First-principles data

According to scalar-relativistic ωB97M-V, an isolated Zn⁰–As⁰ atom pair (lowest electronic state found, relative to the separated-atom limit) (remark: not checked against measurements) has an interaction energy ΔE_int at 0.25 Å of 10094.6 eV, an interaction energy ΔE_int at 0.3 Å of 6663.9 eV, an interaction energy ΔE_int at 0.35 Å of 4402.1 eV, an interaction energy ΔE_int at 0.4 Å of 3006.3 eV, an interaction energy ΔE_int at 0.45 Å of 2140.9 eV and an interaction energy ΔE_int at 0.5 Å of 1567.0 eV.
According to scalar-relativistic r2SCAN, an isolated W⁰–Os⁰ atom pair (lowest electronic state found, relative to the separated-atom limit) (remark: not checked against measurements) has an interaction energy ΔE_int at 1 Å of 275.4 eV.
At the scalar-relativistic CCSD(T) level, an isolated Pd⁰–Tl⁰ atom pair (lowest electronic state found, relative to the separated-atom limit) (remark: not checked against measurements) shows an interaction energy ΔE_int at 0.9 Å of 487.2 eV and an interaction energy ΔE_int at 1 Å of 310.2 eV.
At the scalar-relativistic MP2 level, an isolated pair of neutral Mn and Bi atoms (lowest electronic state found, relative to the separate atoms) (remark: not checked against measurements; lacks spin-orbit coupling, which matters here) shows an interaction energy ΔE_int at 1 Å of 198.3 eV, an interaction energy ΔE_int at 1.1 Å of 131.3 eV, an interaction energy ΔE_int at 1.2 Å of 87.66 eV, an interaction energy ΔE_int at 1.4 Å of 38.76 eV, an interaction energy ΔE_int at 1.5 Å of 25.70 eV and an interaction energy ΔE_int at 1.6 Å of 17.15 eV.
At the scalar-relativistic LDA level, an isolated pair of neutral Cr and Sr atoms (lowest electronic state found, relative to the separate atoms) (remark: not checked against measurements) shows an interaction energy ΔE_int at 1.2 Å of 46.21 eV, an interaction energy ΔE_int at 1.3 Å of 29.23 eV, an interaction energy ΔE_int at 1.4 Å of 18.37 eV, an interaction energy ΔE_int at 1.5 Å of 11.46 eV, an interaction energy ΔE_int at 1.6 Å of 7.158 eV and an interaction energy ΔE_int at 1.8 Å of 3.039 eV.
At the scalar-relativistic ωB97M-V level, an isolated Cd⁰–Os⁰ atom pair (lowest electronic state found, relative to the separated-atom limit) (remark: not checked against measurements) shows an interaction energy ΔE_int at 0.4 Å of 8098.0 eV, an interaction energy ΔE_int at 0.45 Å of 5601.1 eV, an interaction energy ΔE_int at 0.5 Å of 3988.6 eV, an interaction energy ΔE_int at 0.6 Å of 2177.2 eV, an interaction energy ΔE_int at 0.7 Å of 1248.4 eV and an interaction energy ΔE_int at 0.8 Å of 730.4 eV.
According to scalar-relativistic ωB97M-V, an isolated K⁰–Rh⁰ atom pair (lowest electronic state found, relative to the separated-atom limit) (remark: not checked against measurements) has an interaction energy ΔE_int at 0.6 Å of 874.7 eV, an interaction energy ΔE_int at 0.7 Å of 522.1 eV, an interaction energy ΔE_int at 0.8 Å of 305.4 eV, an interaction energy ΔE_int at 0.9 Å of 181.9 eV, an interaction energy ΔE_int at 1 Å of 111.6 eV and an interaction energy ΔE_int at 1.1 Å of 70.03 eV.
At the scalar-relativistic PBE0 level, an isolated pair of neutral Cl and V atoms (lowest electronic state found, relative to the separate atoms) (remark: not checked against measurements) shows an interaction energy ΔE_int at 0.5 Å of 831.0 eV, an interaction energy ΔE_int at 0.6 Å of 494.0 eV, an interaction energy ΔE_int at 0.7 Å of 304.0 eV, an interaction energy ΔE_int at 0.8 Å of 182.6 eV, an interaction energy ΔE_int at 0.9 Å of 110.6 eV and an interaction energy ΔE_int at 1 Å of 69.51 eV.
At the scalar-relativistic PBE0 level, an isolated S⁰–Se⁰ atom pair (lowest electronic state found, relative to the separated-atom limit) (remark: not checked against measurements) shows an interaction energy ΔE_int at 0.5 Å of 1087.0 eV, an interaction energy ΔE_int at 0.6 Å of 600.8 eV, an interaction energy ΔE_int at 0.7 Å of 352.8 eV, an interaction energy ΔE_int at 0.8 Å of 221.5 eV, an interaction energy ΔE_int at 0.9 Å of 144.9 eV and an interaction energy ΔE_int at 1 Å of 95.68 eV.
At the scalar-relativistic PBE0 level, an isolated V⁰–Hf⁰ atom pair (lowest electronic state found, relative to the separated-atom limit) (remark: not checked against measurements) shows an interaction energy ΔE_int at 0.3 Å of 9232.8 eV, an interaction energy ΔE_int at 0.35 Å of 6141.1 eV, an interaction energy ΔE_int at 0.4 Å of 4174.7 eV, an interaction energy ΔE_int at 0.45 Å of 2897.5 eV, an interaction energy ΔE_int at 0.5 Å of 2063.3 eV and an interaction energy ΔE_int at 0.6 Å of 1115.6 eV.
At the scalar-relativistic r2SCAN level, an isolated Zr⁰–Ag⁰ atom pair (lowest electronic state found, relative to the separated-atom limit) (remark: not checked against measurements; r2SCAN's free Zr atom has a configuration that isn't the lowest in CCSD(T)) shows an interaction energy ΔE_int at 1.1 Å of 127.0 eV, an interaction energy ΔE_int at 1.2 Å of 81.36 eV, an interaction energy ΔE_int at 1.3 Å of 52.66 eV, an interaction energy ΔE_int at 1.4 Å of 34.10 eV, an interaction energy ΔE_int at 1.5 Å of 22.06 eV and an interaction energy ΔE_int at 1.6 Å of 14.15 eV.
According to scalar-relativistic r2SCAN, an isolated pair of neutral Sn and I atoms (lowest electronic state found, relative to the separate atoms) (remark: not checked against measurements) has an interaction energy ΔE_int at 0.35 Å of 9626.9 eV, an interaction energy ΔE_int at 0.4 Å of 6739.4 eV, an interaction energy ΔE_int at 0.45 Å of 4886.3 eV, an interaction energy ΔE_int at 0.5 Å of 3619.3 eV, an interaction energy ΔE_int at 0.6 Å of 2044.8 eV and an interaction energy ΔE_int at 0.7 Å of 1203.9 eV.
According to scalar-relativistic MP2, an isolated Nb⁰–Ba⁰ atom pair (lowest electronic state found, relative to the separated-atom limit) (remark: not checked against measurements) has an interaction energy ΔE_int at 1.5 Å of 35.33 eV, an interaction energy ΔE_int at 1.6 Å of 22.61 eV, an interaction energy ΔE_int at 1.8 Å of 8.448 eV, an interaction energy ΔE_int at 2 Å of 2.346 eV and an interaction energy ΔE_int at 2.2 Å of 0.070 eV.
According to scalar-relativistic Hartree-Fock, an isolated F⁰–Au⁰ atom pair (lowest electronic state found, relative to the separated-atom limit) (remark: not checked against measurements) has an interaction energy ΔE_int at 0.25 Å of 6851.2 eV, an interaction energy ΔE_int at 0.3 Å of 4400.7 eV, an interaction energy ΔE_int at 0.35 Å of 2946.3 eV, an interaction energy ΔE_int at 0.4 Å of 2053.9 eV, an interaction energy ΔE_int at 0.45 Å of 1473.5 eV and an interaction energy ΔE_int at 0.5 Å of 1073.5 eV.
According to scalar-relativistic PBE0, an isolated N⁰–Tl⁰ atom pair (lowest electronic state found, relative to the separated-atom limit) (remark: not checked against measurements) has an interaction energy ΔE_int at 0.5 Å of 901.6 eV, an interaction energy ΔE_int at 0.6 Å of 501.4 eV and an interaction energy ΔE_int at 0.7 Å of 288.3 eV.
At the scalar-relativistic PBE0 level, an isolated Se⁰–Ba⁰ atom pair (lowest electronic state found, relative to the separated-atom limit) (remark: not checked against measurements) shows an interaction energy ΔE_int at 0.3 Å of 10981.3 eV, an interaction energy ΔE_int at 0.35 Å of 7474.4 eV, an interaction energy ΔE_int at 0.4 Å of 5147.9 eV, an interaction energy ΔE_int at 0.45 Å of 3636.3 eV, an interaction energy ΔE_int at 0.5 Å of 2662.1 eV and an interaction energy ΔE_int at 0.6 Å of 1529.9 eV.